NiScSi (space group Imma) by r²SCAN => theoretical bandgap 0.00 eV